Simulation summary

P_i in alpha-GaN (neutral, 1 unpaired electron) was studied in HSE06 (partly with r2SCAN force constants) + T-matrix (remark: not checked against measurements; leaves out scattering by the defect's spin or reorientation; from a small supercell, whose images affect the defect strongly), where its lowest frequency of resonant phonon scattering, identified from phase shifts, sharp or broad equals 3.5 THz. the aqueous reaction H15FSi10 (SMILES F[SiH]1[SiH]2[SiH2][SiH]3[SiH2][SiH]([SiH2]2)[SiH2][SiH]1[SiH2]3) + HOCl → HCl + H15FOSi10 (SMILES F[SiH]1O[SiH]2[SiH2][SiH]3[SiH2][SiH]([SiH2]2)[SiH2][SiH]1[SiH2]3) (undissociated molecules at 1 mol/L in pure water, no explicit solvent) was studied in ωB97M-V/SMD//B3LYP-D4 (remark: checked against only a few measurements), where its ΔG of reaction (25 °C) equals -415.4 kJ mol⁻¹ and its reaction energy (electronic, no ZPE or thermal corrections) equals -420.1 kJ mol⁻¹. the Mo/o-ZrO2/Mo stack in short circuit ((001)-oriented Pca2_1 film, (110)-oriented metal) (8 cation planes thick, bcc Mo strained to fit the film, abrupt single-domain model, polarization counted from cubic fluorite, with 1 O removed for each outermost cation at its top interface, polarized away from the top interface) was studied in PBEsol on r2SCAN+rVV10 geometries (remark: not checked against measurements), where its change in the top electron barrier on going from the stoichiometric to the off-stoichiometric interface equals -0.19 eV. Within HISS, the V_O–V_O center in ordered Hf0.5Zr0.5O2 [Pc] (on the O site with 2 Hf + 1 Zr neighbours at a mean 2.11 Å and the O site with 2 Hf + 2 Zr neighbours at a mean 2.19 Å, net spin 0 μB at charge +2 and 1 μB at charge +1) (remark: a lower electronic state was found; from an extrapolated curve; such barriers missed their lab check, and real ones can be far lower) is found to have a classical electron-capture energy barrier from the crossing of the configuration-coordinate curves, initial charge +2 of 0.12 eV. Mn at an Al site of the [1-10] Σ9 (221) symmetric tilt grain boundary in NiAl with the CsCl structure (one solute atom per 0.74 nm²) was studied in PBEsol (remark: not checked against measurements; the cut leaves faces that lie above the crystal's plain ones), where its ΔW_sep per solute atom (Rice-Wang), solute at the most stable site of either fracture surface, negative for embrittlement equals 0.20 eV. an interstitial Mn in porous organosilicate glass (SiCOH) (methyl:Si ratio 2:3) (charge +1, Fermi level at mid-gap, mean over cells' lowest sites) was studied in HSE06 on r2SCAN geometries (remark: not checked against measurements; the glass is a bond-switching model), where its E_sol (ref. free Mn atom) equals -0.87 eV. Within transition-state theory on HSE06-D3(BJ)//r2SCAN+rVV10, the reaction O-AlMe2* + glycol → O-AlMe(OCH2CH2OH)* + CH4 (co-reactant's ligand exchange; following O-H* + AlMe3 → O-AlMe2* + CH4; the grafted Al is bonded to one O and one OH of the surface) on hydroxylated α-cristobalite SiO2(101) (single silanols, 4.9 OH/nm²) (1.63 nm² cell) (remark: r2SCAN+rVV10 missed its lab check on barriers) is found to have a log10 of the rate constant (s⁻¹) for reaction from the adsorbed state at 100 °C of 2.0, a log10 of the rate constant (s⁻¹) for reaction from the adsorbed state at 200 °C of 4.1, a log10 of the rate constant (s⁻¹) for reaction from the adsorbed state at 300 °C of 5.4 and a log10 of the rate constant (s⁻¹) for reaction from the adsorbed state at 400 °C of 6.3. Within PBEsol, hexagonal ZnO [P63mc] (wurtzite structure, in uniaxial strain normal to (10-10), lateral lattice held) (remark: not checked against measurements) is found to have a theoretical strength σth without Poisson contraction (uniaxial strain, first Cauchy stress peak) of 24.7 GPa and a nominal tensile strain at the stress maximum of 16.4 %. C_O in A-La2O3 (net spin 1 μB at charge +5 and 0 μB at charge +4, in a metastable form at charge +4) was studied in DD-r2SCAN (remark: one charge is never the lowest (negative U); an unsure charge correction; the host also self-traps holes; such barriers missed their lab check, and real ones can be far lower), where its non-radiative hole-capture barrier by Marcus theory, starting from charge state +4 equals 0.30 eV. Randomly placed Al atoms on Si sites in cubic CoSi2 [Fm-3m] (12.1 per 100 lattice sites, or 18% of the Si sites) was studied in r2SCAN on PBEsol geometries, where its estimated relative weight of Co states in the Fermi-level PDOS equals 78 %, its estimated relative weight of Si states in the Fermi-level PDOS equals 19 % and its estimated relative weight of Al states in the Fermi-level PDOS equals 3 %. cluster of 5 Sn atoms on Ag(111) (lowest form found, unreacted with the surface) was studied in RPBE (remark: the same calculation in r2SCAN+rVV10 missed its lab check), where its binding energy per atom relative to isolated adatoms (positive = bound) equals 0.61 eV, its dissociation energy for loss of one atom as an isolated adatom equals 0.71 eV, its binding energy per atom relative to free atoms (positive = bound) equals 2.85 eV and its energy required to break up into separate 3- and 2-atom clusters on the surface equals 0.73 eV. Within HSE06 + one-dimensional multiphonon theory, Mn_Ti in anatase TiO2 (net spin 3 μB at charge 0 and 4 μB at charge -1) (remark: other routes probably dominate; such values missed their lab check badly, and real capture can be far faster) is found to have a direct NMP electron capture cross section, 300 K, charge state 0 of 1.1e-19 cm², a direct NMP electron capture cross section, 150 K, charge state 0 of 1.5e-19 cm², a direct NMP electron capture cross section, 450 K, charge state 0 of 8.7e-20 cm², an electron capture coefficient Cn at 300 K by direct multiphonon capture, initial charge state 0 of 1.3e-12 cm³/s and an activation energy of the electron capture cross-section near 300 K, charge state 0 of -0.01 eV. GaSb (F-43m) with Te on 6.25% of the Sb sites (1.1×10²¹ cm⁻³) (periodic array of neutral dopants, at the undoped r2SCAN+rVV10 lattice, no spin-orbit coupling) was studied in r2SCAN (remark: not checked against measurements), where its number of conduction-band electrons per donor equals 1. Within PBEsol on r2SCAN geometries, cobalt interstitial in amorphous HfSiO4 (charge 0, mean over cells) (remark: not checked against measurements; a learned potential made the glass; charge or spin leaves the guest in some cells; an electronic state is unsure) is found to have a diffusion barrier for 10 Å of travel starting at the global-minimum site of 1.44 eV. Within ωB97M-V/SMD//B3LYP-D4, the oxidation of the Si-Si bond in the silicon cluster model SiF3-SiH2OH by H2O2 in aqueous solution (3 further explicit waters, etchant at 1 mol/L, multistep oxidation) (remark: this method missed its lab check) is found to have a ΔEel(separated reactants → reactant complex) of -40.6 kJ mol⁻¹, a relative electronic energy of TS1 (Si–O bond forming, separated reactants = 0) of -32.3 kJ mol⁻¹, an electronic energy of formation of the first intermediate (adduct) from the isolated reactants of -32.3 kJ mol⁻¹, an electronic energy of the second saddle point (H transfer) relative to the separated-reactant asymptote of -32.0 kJ mol⁻¹, a ΔEel(separated reactants → adduct IM2) of -40.3 kJ mol⁻¹ and an electronic energy of the third transition state relative to the separated reactants (2 Si-O bonds form, Si-Si breaks, O-O breaks and H transfer) of -8.1 kJ/mol. Within r2SCAN+rVV10, the band of the symmetric C-H stretch of CH3 bonded to N (the lower in wavenumber of 2 such; one mode per cell) at the reacting site after the step Hf(NEtMe)4 → Hf(NEtMe)3* + NEtMe* on clean p(2×2)-reconstructed Ge(100) surface with asymmetric dimers (1.3 nm² cell) (remark: the product may have lower forms) is found to have a mean bond length ⟨r⟩ of the stretching bonds of 1.101 Å and a longitudinal Cartesian force constant between the bonded atoms of 27.6 eV/Å². V_O defect in amorphous In-Ga-Sn oxide, In/Ga/Sn = 4/1/1 was studied in DD-PBE0 (remark: a learned potential made the glass; not checked against measurements; leaves out sites that trap nothing; some of its traps are shallow in r2SCAN, and may ionise in a larger cell), where its standard deviation among sites of the thermodynamic charge transition level (+2/0) equals 0.48 eV, its site-to-site variation (standard deviation) of the +2/0 level, after any energetically favourable hop at each charge equals 0.48 eV and its std. dev. over sites of the (+2/0) charge-state transition level, both charges at a fixed site equals 0.29 eV. The band of the symmetric C-H stretch of CH3 bonded to N (mixed with the antisymmetric C-H stretch of CH3 bonded to N; 8 modes per cell) at the reacting site after the step Hf(NMe2)4 → Hf(NMe2)3* + NMe2* on pristine Al(111) slab (1.1 nm² cell) was studied in rev-vdW-DF2 (remark: such values missed their lab check in r2SCAN+rVV10; the product may have lower forms), where its intensity-weighted average harmonic wavenumber equals 2840 cm^-1. A Ga atom (bonded to 4 O; 3.81 Å from the defect) at interstitial H (charge +1; as a hydroxyl; nearest metals In at 2.7 Å, Zn at 2.9 Å, In at 3.0 Å, Zn at 3.0 Å and In at 3.0 Å) in amorphous mixed oxide of indium, gallium and zinc in the atomic proportions 2:2:1 was studied in r2SCAN (remark: such values missed their lab check; a learned potential made the glass; includes a lasting rearrangement of the glass; the sign means little, as η is near 1), where its nuclear quadrupole coupling constant C_Q of ⁷¹Ga equals 15.9 MHz and its electric field gradient asymmetry parameter equals 0.90. cyclo-C(CH2O)CHCHCHCH_ads at the Ir(100) surface was studied in rev-vdW-DF2 (remark: this method missed its lab check), where its formation energy w.r.t. H2O(g) + CH4(g) + H2(g) equals 4.04 eV. Within rev-vdW-DF2, the reaction of adsorbed Hf(CH3O) with adsorbed H to give adsorbed Hf and adsorbed CH3OH on the Hf/N-terminated (100) surface of HfN (remark: this method puts whole depositions too far uphill) is found to have a reaction energy relative to isolated adsorbed species, without coadsorbate interactions of 2.20 eV. Within binary-encounter-Bethe (BEB) theory on G0W0 levels//ωB97X-D3(BJ), gaseous HNEt2 (name: diethylamine) (remark: not checked against measurements) is found to have a total electron-impact ionization cross section Q_ion(70 eV) of 14.6 Å², a total electron-impact ionization cross section Q_ion(100 eV) of 14.2 Å², a total electron-impact ionization cross section Q_ion(200 eV) of 11.2 Å², a total electron-impact ionization cross section Q_ion(500 eV) of 6.55 Å² and a total electron-impact ionization cross section Q_ion(1000 eV) of 3.96 Å². Within HISS, substitutional Cl on the O site in amorphous In-Ga-O (In:Ga = 1:2) (mean over sites) (remark: a learned potential made the glass; not checked against measurements; a lower hop is often missed; one hop doesn't show how mobile it is) is found to have a lowest single-jump migration energy of Cl (charge +1) of 2.14 eV. the reaction Rh(hfac)(CO)2* → Rh(hfac)(CO)* + CO* on Rh(211) precovered with 5.6 O per nm² (1.78 nm² cell, hfac: hexafluoroacetylacetonate) was studied in RPBE//rev-vdW-DF2 (remark: it binds differently on the clean surface), where its change in transition-state energy from the clean surface, with both energies relative to the gas equals 1.38 eV. Within r2SCAN with half a core hole, an O atom (neighbours Ga at 1.83 Å (which has 4 O), Ga at 1.96 Å (5 O), In at 2.10 Å (6 O)) in reduced-density amorphous InGaZnO4 (ρ = 4.75 g cm⁻³) (defect-free, quenched sample 6, 1 eV broadening, energy scale calibrated to ZnO's measured peak) (remark: not checked against measurements; a learned potential made the glass) is found to have a X-ray absorption cross-section σ at O K-edge peak 1 of 3 of 1.08 Mb, a X-ray absorption cross-section σ at the 2nd of 3 O K-edge peaks of 1.04 Mb and an O K-edge XANES peak cross-section (peak 3 of 3) of 0.75 Mb. An O atom (bonded to 3 In at 2.09 to 2.11 Å) in amorphous indium zinc oxide with an atomic In:Zn ratio of 5:1 (defect-free, quenched sample 6) was studied in r2SCAN (remark: such values missed their lab check; a learned potential made the glass), where its ¹⁷O QCC (C_Q) equals 3.77 MHz and its electric field gradient asymmetry parameter equals 0.82. The reaction Ge-Se + CH3OH → Ge-OCH3 + H-Se of one molecule with one Ge-Se bond in non-crystalline GeSe (at one 2.36 Å bond picked for a low transition state, with the attacked Ge bonded to 4 Se, and the leaving Se to 2 Ge at an angle of 97° to the bond) was studied in PBE0-D3(BJ) on r2SCAN+rVV10 geometries (remark: a learned potential made the glass), where its calculated electronic gap of the cell at k = 0 before the gas molecule enters equals 1.99 eV, its calculated band gap Eg of the simulation cell (Γ point, pre-reactive complex) equals 2.02 eV and its calculated HOMO–LUMO gap of the product cell at Γ equals 2.02 eV. the first transition state in the aqueous cleavage of the Si-Si bond of SiF3-SiH2CH3 (a cluster model of carbon-doped silicon) by HF (3 further explicit waters, etchant at 1 mol/L, associative path; at this point: Si-F forms and H transfer) was studied in ωB97M-V/SMD//B3LYP-D4, where its bond order (Wiberg) of the Si–Si linkage to the departing fragment equals 0.92, its intrinsic atomic orbital partial charge on the central silicon atom equals 1.64 e, its leaving Si atom charge (IAO) equals 0.60 e and its Si-F Wiberg bond order (forming bond) equals 0.14. An O atom (bonded to 3 Ga; 3.12 Å from the defect) at an O vacancy holding one H (charge +1; as H on metal; the missing O was bonded to 3 Ga; nearest metals Ga at 1.5 Å, Ga at 1.9 Å, Ga at 3.4 Å, Ga at 3.6 Å and Ga at 3.6 Å) in amorphous indium gallium oxide with an atomic In:Ga ratio of 1:5 was studied in r2SCAN (remark: not checked against measurements; a learned potential made the glass; includes a lasting rearrangement of the glass; without the cell's charged background, about 0.2 eV higher per unit of positive charge; with the core hole its sign may differ), where its initial-state oxygen 1s core-electron binding energy minus its mean value in the film without defects equals 0.16 eV and its initial-state oxygen 1s core-electron binding energy minus that of the same atom without the defect equals 0.07 eV. Within transition-state theory on RPBE with r2SCAN+rVV10's prefactor, a single W adatom on Cu(111) with Ni in a quarter of its top layer (remark: not checked against measurements; the added element's arrangement is assumed; the prefactor is assumed, and may be tenfold off) is found to have a per-path rate constant for adatom exchange with a surface atom at 25 °C of 0.17 s⁻¹, a per-path rate constant for adatom exchange with a surface atom at 100 °C of 68 s⁻¹, a per-path rate constant for adatom exchange with a surface atom at 250 °C of 65000 s⁻¹ and a per-path rate constant for adatom exchange with a surface atom at 400 °C of 2.9e+06 s⁻¹. Bi on Co's site at the basal ⟨a⟩ edge dislocation in hexagonal Co [P63/mmc] (Burgers vector 1/3⟨11-20⟩, line along ⟨1-100⟩, glide plane (0001), one defect per 8.7 Å of line) was studied in RPBE, where its shortest interatomic distance to Bi in the bulk crystal equals 2.64 Å, its Löwdin charge of Bi in the bulk equals -0.36 e and its Hirshfeld magnetic moment of Bi in the bulk equals 0.08 Bohr magnetons. Within ωB97X-D3(BJ), gaseous Cr(CO)5(OH2) (name: aquapentacarbonylchromium) is found to have a ZPE of 1.834 eV.